RPBE//rev-vdW-DF2 gives the reaction Rh(CH2CHCHCH2)(Cp)* + H* → Rh(CH2CHCHCH2)* + CpH* on Rh(100) (remark: an adsorbate's ring lies on the surface, and has nearly left its metal; the saddle is only one stage's, and another may be higher; DFT didn't follow the whole path) an activation barrier with respect to the separately adsorbed reactants of 0.80 eV.